DFT results

compound & symmetry & system & theory & result & experimental value \\
\hline
monoclinic AlCoO$_{6}$Y$_{2}$ & P2$_{1}$/c & - & PBE & theoretical density 5.71 g/cm^3; energy above the convex hull of competing phases 27 meV per atom; E$_{coh}$ per atom 6.34 eV/atom & - \\
orthorhombic CaMoO$_{3}$ & Imma & - & r2SCAN & theoretical density 5.11 g/cm^3; energy above the convex hull of competing phases 56 meV per atom; E$_{coh}$ per atom 5.84 eV/atom; DOS at the Fermi level 0.33 per eV per atom & CaMoO3 (perovskite type, Pnma): density 5.171 g/cm³ (X-ray cell volume) \\
orthorhombic Ba$_{2}$Mn$_{3}$P$_{4}$Zn & C222 & - & r2SCAN & theoretical density 4.89 g/cm^3; energy above the convex hull of competing phases 20 meV per atom; E$_{coh}$ per atom 3.86 eV/atom & - \\
Ba3Dy2O3(BO3)2 & P63/mmc & - & r2SCAN & theoretical density 5.89 g/cm^3; energy above the convex hull of competing phases 157 meV per atom & - \\
cubic Li$_{2}$BeH$_{4}$ (lithium tetrahydroberyllate) & Fd$\bar{3}$m & - & r2SCAN & theoretical density 0.35 g/cm^3; E$_{coh}$ per atom 2.54 eV/atom & - \\
lead cobalt tungstate & C2/m, #12 & - & r2SCAN+U & theoretical density 9.78 g/cm^3; energy above the convex hull of competing phases 19 meV per atom & - \\
rhombohedral Cd$_{3}$Cs$_{2}$Sn$_{2}$ & R$\bar{3}$m & no spin & r2SCAN & theoretical density 3.97 g/cm^3; E$_{coh}$ per atom 1.75 eV/atom & - \\
orthorhombic Si$_{6}$Ti$_{2}$Zr & Cmcm & - & r2SCAN & theoretical density 4.35 g/cm^3; energy above the convex hull of competing phases 16 meV per atom; E$_{coh}$ per atom 5.35 eV/atom; DOS at the Fermi level 0.20 per eV per atom & - \\
rhombohedral RbSe$_{2}$Tl & R$\bar{3}$m & - & r2SCAN+rVV10 & theoretical density 6.20 g/cm^3; energy above the convex hull of competing phases 111 meV per atom; E$_{coh}$ per atom 2.85 eV/atom & - \\
stannite-type CuMn2InSe4 & I-42m & - & r2SCAN & theoretical density 5.08 g/cm^3; energy above the convex hull of competing phases 5 meV per atom; E$_{coh}$ per atom 3.60 eV/atom & - \\
BaY2O4 & Cmcm & - & r2SCAN & theoretical density 5.69 g/cm^3; energy above the convex hull of competing phases 44 meV per atom; E$_{coh}$ per atom 6.63 eV/atom & - \\
monoclinic Hf$_{2}$Te & C2/m & - & r2SCAN+rVV10 & theoretical density 11.28 g/cm^3; energy above the convex hull of competing phases 4 meV per atom; E$_{coh}$ per atom 5.88 eV/atom; DOS at the Fermi level 0.44 per eV per atom & - \\
γ-copper(I) bromide & - & - & vdW-DF-cx & theoretical density 5.35 g/cm^3 & density 5.06 g/cm³ (sphalerite) \\
triclinic GaK$_{5}$O$_{8}$Ti$_{2}$ & P$\bar{1}$ & no spin & r2SCAN+rVV10 & theoretical density 2.66 g/cm^3; E$_{coh}$ per atom 4.89 eV/atom & - \\
monoclinic VCl$_{2}$·2H$_{2}$O & C2/m & - & r2SCAN+rVV10 & theoretical density 2.42 g/cm^3; E$_{coh}$ per atom 3.84 eV/atom & - \\
monoclinic CsCu$_{2}$LaSe$_{4}$ & Pc & - & r2SCAN+rVV10 & theoretical density 5.88 g/cm^3; E$_{coh}$ per atom 4.09 eV/atom & - \\
monoclinic O$_{6}$SnSr$_{2}$Zr & P2$_{1}$/c & - & r2SCAN & theoretical density 5.89 g/cm^3; energy above the convex hull of competing phases -15 meV per atom; E$_{coh}$ per atom 6.01 eV/atom & - \\
hexagonal BeCaSi & P$\bar{6}$m2 & - & r2SCAN & theoretical density 2.24 g/cm^3; energy above the convex hull of competing phases 51 meV per atom; E$_{coh}$ per atom 3.89 eV/atom; DOS at the Fermi level 0.35 per eV per atom & - \\
tetragonal F$_{3}$Mg$_{2}$NNi & P4/mmm & - & r2SCAN+rVV10 & theoretical density 4.07 g/cm^3; energy above the convex hull of competing phases 288 meV per atom; E$_{coh}$ per atom 4.61 eV/atom & - \\
ThZr2H7 & I41md & - & r2SCAN & theoretical density 7.26 g/cm^3; energy above the convex hull of competing phases 37 meV per atom; E$_{coh}$ per atom 3.93 eV/atom; DOS at the Fermi level 0.27 per eV per atom & - \\
rhombohedral Rh$_{4}$SbTe$_{7}$ & R3 & - & optB86b-vdW & theoretical density 8.70 g/cm^3; energy above the convex hull of competing phases 11 meV per atom; DOS at the Fermi level 0.67 per eV per atom & - \\
trigonal C$_{12}$IY & P3 & - & r2SCAN+rVV10 & theoretical density 3.48 g/cm^3; E$_{coh}$ per atom 7.20 eV/atom; DOS at the Fermi level 0.099 per eV per atom & - \\
tetragonal BiCs$_{2}$I$_{6}$Na & I4/m & - & r2SCAN+rVV10 & theoretical density 4.65 g/cm^3; energy above the convex hull of competing phases 17 meV per atom; E$_{coh}$ per atom 2.61 eV/atom & - \\
monoclinic As$_{4}$Cr$_{2}$LaSr & P2$_{1}$/m & - & PBE & theoretical density 5.93 g/cm^3; energy above the convex hull of competing phases 61 meV per atom; E$_{coh}$ per atom 3.95 eV/atom; DOS at the Fermi level 0.47 per eV per atom & - \\